Computed values

Q: What does LDA on r²SCAN+rVV10 geometries give for a free-standing (011)-oriented film of polar orthorhombic HfO2 (Pmn21, 5 cation layers thick) ((hkl) referred to 3.4 × 5.1 × 3.8 Å, 1 HF adsorbed on either face per 43 Å² cell, faces denoted by the polarization sense as cut) (remark: not checked against measurements; the film left that phase as it relaxed, and what it became depends on the search)?
A: The slab energy in excess of the bulk crystal and free HF at 0 K, divided by the total area of both surfaces is 0.263 J/m² and the formation energy relative to monoclinic P21/c bulk and gas-phase HF at 0 K is 172.2 meV per cation.